DFT results

crystal & symmetry & functional & anisotropic Eliashberg T$_c$ (r2SCAN) [K] \\
\hline
Nb$_2$W & Cmme & anisotropic Eliashberg theory in r²SCAN & 10.0 \\